DFT results

H-terminated Ge(100)-(2×1) with one H per dimer atom, reaction Ge-H* + ZrCp(NMe2)3 → Ge-Zr(C5H5)(NMe2)2* + HNMe2 (ligand exchange on a hydrogen-ended surface), surface supercell of 1.28 nm² by r2SCAN+rVV10 → Zr-Ge bond length of the newly formed bond in the product 2.86 angstrom